DFT results

Crystal, Symmetry, Case, Theory, Remark, Result, measured
triclinic Sr2WO4S, #2, -, r2SCAN, -, volume per atom 18.4 A^3/atom, -
tetragonal Sr2GaTaO6, #87, -, r2SCAN, -, net magnetic moment μ 0.00 Bohr magnetons per atom, -
CoTiW2S6, Pmmn, -, r2SCAN+rVV10, -, mass density 6.80 g/cm³; formation energy ΔEcp relative to the most competing phases 46 meV atom⁻¹; atomization energy per atom 5.50 eV/atom; DOS at EF 0.18 per eV per atom, -
Cu2HfRuS5, P63/mmc, -, r2SCAN+rVV10, -, formation energy per atom -0.67 eV/atom, -
orthorhombic Sc2GeSe5, #25, -, r2SCAN+rVV10, -, mass density 4.73 g/cm³; formation energy ΔEcp relative to the most competing phases 40 meV atom⁻¹; atomization energy per atom 4.56 eV/atom, -
trigonal TiO2, #162, -, r2SCAN+U, -, mass density 4.32 g/cm³, "TiO2 (rutile, P42/mnm): density = 4.2 g/cm³ (specific gravity)"
orthorhombic Nb4B, #59, -, r2SCAN, -, mass density 8.27 g/cm³; formation energy ΔEcp relative to the most competing phases 26 meV atom⁻¹; atomization energy per atom 6.71 eV/atom; DOS at EF 0.91 per eV per atom, -
monoclinic CrTa17N9, #8, "double counting: following, bands: pbesol, kelvin: 600", "PBEsol+DMFT at 600 K, paramagnetic", -, PM-state E_gap (DMFT) 0.0 eV; DMFT mass renormalization 1.47; Sommerfeld parameter γ per f.u. in dynamical mean-field theory (DMFT) 45.9 mJ/(mol K²); long-time local moment from DMFT 1.56 μ_B; instantaneous local moment (DFT+DMFT) 2.5 μ_B, -
hexagonal FeRu(10-12) slab, #194, -, r2SCAN, -, workfunction 4.66 eV, -
orthorhombic PtOF2, #36, -, r2SCAN, -, net magnetic moment μ 0.00 Bohr magnetons per atom, -
monoclinic SrZn3O4, #4, -, r2SCAN, -, volume per atom 13.5 A^3/atom, -
monoclinic Mn2AlO2F3, #9, -, r2SCAN+U, -, mass density 4.30 g/cm³; formation energy ΔEcp relative to the most competing phases 109 meV atom⁻¹, -
monoclinic MgAl3GeN5, #4, -, r2SCAN, -, volume per atom 10.9 A^3/atom, -
monoclinic GaSiO2, #14, -, r2SCAN, -, volume per atom 15.5 A^3/atom, -
triclinic Cu3VO6, #2, -, r2SCAN, -, net magnetic moment μ 0.15 Bohr magnetons per atom, -
hexagonal ZnMoN2, #194, -, r2SCAN, -, mass density 8.05 g/cm³; atomization energy per atom 4.59 eV/atom, -
monoclinic TiNbNi2, #6, -, r2SCAN, -, max. atomic moment 0.25 μ_B; magnetisation μ0M 0.00 T; absolute value of the spin polarization at EF 0.00 %, -
orthorhombic Ca2Y2O5, #63, -, r2SCAN, -, mass density 4.41 g/cm³; formation energy ΔEcp relative to the most competing phases 57 meV atom⁻¹; atomization energy per atom 6.48 eV/atom, -
tetragonal Cu2Mn3Te4, #121, -, r2SCANh, -, net magnetic moment μ 0.00 Bohr magnetons per atom, -
tetragonal Al4Si3, #123, -, r2SCAN, -, volume per atom 16.4 A^3/atom, -
In3C2, P21/m, -, "PET-MAD, harmonic, on a structure that the potential relaxed and DFT didn't", -, "MLIP-predicted lowest ω_opt(Γ) (< 0 if imaginary) -13 cm^-1; MLIP highest zone-center phonon frequency without the non-analytical correction 1548 cm^-1; lowest phonon frequency at cell-doubling wavevectors from a machine-learning potential (negative if imaginary) -13 cm^-1; largest imaginary phonon frequency from a machine-learning potential (given as negative, 0 if none) -13 cm^-1; phonon ω_max (MLIP) 1615 cm^-1", -
monoclinic MoCr2Al8(31-2) slab, #12, -, r2SCAN, -, surface energy 1.35 J/m2, -
orthorhombic MgNiRuO4, #74, -, r2SCAN+U, -, formation energy per atom -1.73 eV/atom, -
orthorhombic Sn4C, #63, -, r2SCAN, -, mass density 5.09 g/cm³; formation energy ΔEcp relative to the most competing phases 67 meV atom⁻¹; atomization energy per atom 4.06 eV/atom; DOS at EF 0.08 per eV per atom, -
CuSiO3, Pnma, -, r2SCAN+U, the magnetic order is undecided, max. atomic moment 0.74 μ_B; magnetisation μ0M 0.10 T; energetic preference for ferromagnetism over the lowest-lying alternative ordering 0.0 meV per magnetic atom, -
monoclinic Ti4O3N2, #12, -, r2SCAN, -, formation energy per atom -2.53 eV/atom, -
monoclinic Sr3AlWN5, #12, -, r2SCAN, -, volume per atom 16.5 A^3/atom, -
orthorhombic SrZr2O5, #67, -, r2SCAN, -, mass density 5.22 g/cm³; formation energy ΔEcp relative to the most competing phases 227 meV atom⁻¹; atomization energy per atom 6.85 eV/atom, -
triclinic AgAuNb4Br4F24, #2, -, HSE06, -, theoretical band gap 0.65 eV, -
cubic LaRhH3, #221, -, the RPA on a reaction (on r2SCAN's orbitals), -, RPA decomposition energy per H2 released 0.41 eV per molecule, -
triclinic Ca8Ti5Re3O24, #2, -, r2SCAN+U, -, net magnetic moment μ 0.00 Bohr magnetons per atom, -
orthorhombic Nd2Pd3Sb4, #62, -, r2SCAN+rVV10, -, mass density 8.72 g/cm³; formation energy ΔEcp relative to the most competing phases 34 meV atom⁻¹; DOS at EF 0.41 per eV per atom, -